crystal  space group  case  method  remark  result
BaSe$_{2}$ (barium diselenide)  C2/c  Ba monovacancy  r2SCAN+rVV10 with HSE06 band edges  further charges may be stable  number of unpaired electrons in the +2 charge state 0.00; number of unpaired electrons in the +1 charge state 1; number of unpaired electrons in the 0 charge state 2; number of unpaired electrons in the -1 charge state 1; number of unpaired electrons in the -2 charge state 0.00
SnMg$_{2}$SiP$_{4}$  I$\bar{4}$  Mg on the Sn site  r2SCAN with HSE06 band edges  further charges may be stable  number of unpaired electrons in the -1 charge state 1; number of unpaired electrons in the -2 charge state 0.00
smithsonite (zinc carbonate)  R$\bar{3}$c  Li incorporated on the Zn sublattice  r2SCAN with HSE06 band edges  further charges may be stable  number of unpaired electrons in the 0 charge state 1; number of unpaired electrons in the -1 charge state 0.00
Zr$_{7}$Sr$_{2}$O$_{16}$  R$\bar{3}$  N incorporated on the O sublattice, on the 6c site with fractional coordinates (0, 0, 0.43)  r2SCAN with HSE06 band edges  further charges may be stable  number of unpaired electrons in the +3 charge state 0.00; number of unpaired electrons in the +2 charge state 1; number of unpaired electrons in the +1 charge state 0.00; number of unpaired electrons in the -1 charge state 0.00